Simulation summary

Formula	Space group	Case	Functional	Remark	Result
gas-phase reaction TaH5 + HF → TaH4F + H2	-	-	ωB97M-V//PBE0-D3(BJ)	not checked against measurements; the reactants first form a complex; the barrier from the reactants' complex may be much higher	activation enthalpy at 298 K (one step, from separated reactants) -39.7 kJ/mol; Gibbs energy of activation at 298 K and 1 bar (one step, from separated reactants) 0.0 kJ/mol; Gibbs energy of activation at 500 K and 1 bar (one step, from separated reactants) 28 kJ/mol; Gibbs energy of activation at 700 K and 1 bar (one step, from separated reactants) 56 kJ/mol
reaction between surface-bound RhF6 and Al that leaves RhF5 and AlF adsorbed on a RhAl(110) surface terminated by both aluminum and rhodium	-	-	r2SCAN+rVV10//rev-vdW-DF2	this method puts whole depositions too far uphill	reaction energy (each species adsorbed separately) -5.01 eV
otherwise H-passivated (110) surface of Si	-	band of the bend of H bonded to two Si (one mode per cell) at the reacting site after the step SiH3* → SiH* + H2(g) (at two bonded surface atoms (Si-SiH3 and Si-H)), 1.3 nm² cell	r2SCAN+rVV10	not checked against measurements; this method's intensities are noisy on Si and Ge, and weak ones by twofold or more; the product may have lower forms	infrared intensity (per cell, field normal to the surface) 1.9 km/mol
amorphous Al2O3 between (110)-oriented tungsten electrodes	-	interface 2	DFT (r2SCAN)	one small model of the interface; the same calculation in HSE06 failed its lab check on electron barriers	hole barrier from the Fermi level to the oxide's VBM 3.25 eV
single Rh atom adsorbed on Rh(111) with 11.9 preadsorbed O atoms per nm²	-	1.01 nm² cell	optB88-vdW//rev-vdW-DF2	the same calculation in rev-vdW-DF2 missed its lab check on clean surfaces	formation energy (against Rh(s)) 1.16 eV; change in adsorption energy from the clean surface (positive if weaker) -0.31 eV
Al	Fm-3m, no. 225	freestanding (111) thin film (t = 0.69 nm), 3 atomic layers, with 7.3 Cl atoms/nm² adsorbed in an ordered layer on the top face	DFT (r2SCAN)	this method missed its lab check on elements' work functions; partly reconstructed from the ideal cut	work function (mean of the top and bottom faces) 4.37 eV
amorphous In-Ga-Zn oxide (In:Ga:Zn = 2:1:1)	-	O atom (bonded to 1 In, 1 Ga and 1 Zn; 2.79 Å from the defect) at an O vacancy holding one H (charge -1; as H on metal; the missing O was bonded to 2 In and 1 Ga; nearest metals Ga at 1.5 Å, In at 1.7 Å, In at 2.3 Å, Ga at 3.8 Å and In at 3.9 Å)	HSE06 on r2SCAN geometries	such values missed their lab check; a learned potential made the glass; metals trap two of the electrons, and in HSE06 such forms are almost never as stable as charge +1	quadrupole coupling C_Q of ¹⁷O 5.08 MHz
solution-phase reaction H2SO4 + Si(OH)(OSiH3)3 → Si(OH)(OSiH3)2(OS(O)2(OH)) + SiH3(OH) (solvent: water)	-	undissociated molecules at 1 mol/L in pure water, no explicit solvent	LC-ωPBE-D3(BJ)/SMD//B3LYP-D4	checked against only a few measurements	Gibbs energy of reaction at 25 °C 21.5 kJ/mol
In-Ga-Zn oxide (amorphous, 3:1:2 metal atomic ratio)	-	O atom (bonded to 2 In and 1 Ga; 3.11 Å from the defect) at interstitial H (charge -1; as H on metal; nearest metals In at 1.7 Å, Ga at 2.9 Å, In at 3.0 Å, In at 3.4 Å and In at 3.4 Å)	LAK on r2SCAN geometries	such values missed their lab check; a learned potential made the glass; usually not the lowest form at this charge	quadrupole coupling C_Q of ¹⁷O 4.28 MHz
amorphous In-Ga-Zn oxide (In:Ga:Zn = 1:3:6)	-	Zn atom (bonded to 4 O; 3.88 Å from the defect) at an O vacancy (charge 0; the missing O was bonded to 1 In, 2 Ga and 1 Zn; nearest metals Ga at 1.6 Å, Ga at 1.7 Å, Zn at 1.8 Å, In at 2.8 Å and Ga at 3.2 Å)	DFT (r2SCAN)	such values missed their lab check; a learned potential made the glass	quadrupole coupling C_Q of ⁶⁷Zn 23.4 MHz; field-gradient asymmetry η 0.50
wurtzite GaN with Y on 33.3% of the cation sites	-	(0001) film at +2% biaxial strain, one quasi-random Ga32Y16N48 cell, lowest unconstrained path found for polarization reversal in 48 formula units	HSE06 on r2SCAN+rVV10 geometries	not checked against measurements	switching barrier 45.1 meV per formula unit
Pt2 Si1 (213)	I4/mmm, no. 139	outer planes as cut: Pt/Pt/Si/Pt at depths of 0.0/0.7/1.0/1.3 Å, axes: 4.0 × 4.0 × 6.0 Å	optB88-vdW//rev-vdW-DF2	not checked against measurements	surface energy (at mid-range chemical potentials) 1.9 J/m2
bare Ru(0001)	-	tricarbonyl(trimethylenemethane)ruthenium adsorbed on a full inhibitor layer of thiophene (bound by thiophene → C4H4S*; 2.5 per nm²), less one molecule per cell,, 1.57 nm² cell, gas at 10 Pa	transition-state theory on r2SCAN+rVV10	not checked against measurements; it binds more strongly between the inhibitors; with estimated vibrations	log10 of the equilibrium fractional coverage by the intact molecule, ignoring reactions (250 °C) -6.3
amorphous InGaZnO4 (cooled at 3 K/ps)	-	O atom (bonded to 3 In and 1 Zn; 3.50 Å from the defect) at an O vacancy holding two H (charge +2; as one H on metal and a hydroxyl; the missing O was bonded to 2 In and 1 Ga; nearest metals Ga at 1.9 Å, In at 2.0 Å, In at 2.3 Å, Ga at 3.3 Å and Zn at 3.6 Å)	DFT (r2SCAN)	not checked against measurements; a learned potential made the glass; without the cell's charged background, about 0.2 eV higher per unit of positive charge; with the core hole its sign may differ	initial-state O 1s binding-energy shift (relative to its element's mean in the defect-free film) 0.30 eV; initial-state O 1s binding-energy shift (relative to the same atom without the defect) 0.14 eV
gas-phase ion-pair dissociation e⁻ + HfCl2Br → HfCl2⁺ + Br⁻ + e⁻	-	-	r2SCAN-D4//ωB97X-D3(BJ)	not checked against measurements	thermochemical threshold energy at 0 K 8.77 eV
wurtzite GaN	-	Ba on the Ga site, charge -1, no free-carrier scattering, 1e20 defects/cm³	r2SCAN + T-matrix and Boltzmann transport	this method missed its lab check on dopants that give free carriers; the defect's scattering is probably a little low	lattice thermal conductivity at 300 K (perpendicular to c) 81.0 W/(m K); lattice thermal conductivity at 300 K (along c) 79.4 W/(m K)